DFT-PBEsol run on Ti2ScN [P63/mmc] finished: volume = 14.6 Å³/atom
DFT-PBEsol run on double perovskite La2FeCoO6 [R-3], -1.5% uniaxial strain along [0001] finished: largest spin moment on one atom = 3.351 μB, energy relative to the unstrained cell = 1.847 meV/atom, uniaxial stress, positive in tension = -3.543 GPa